Computed values

(101)-oriented alpha-cristobalite SiO$_{2}$ with 4.9 surface NH$_{2}$ sites per nm², band of the antisymmetric Si-C stretch of CH3 bonded to Si (mixed with the symmetric Si-N stretch of NH bonded to two Si; the higher in wavenumber of 2 such; one mode per cell) at the reacting site after the step N-H* + SiMe3(NMe2) → N-SiMe3* + HNMe2, 1.6 nm² supercell / r²SCAN+rVV10 (remark: such values missed their lab check in r2SCAN+rVV10; one of several forms of this termination; the product may have lower forms) / wave number (harmonic): 723 1/cm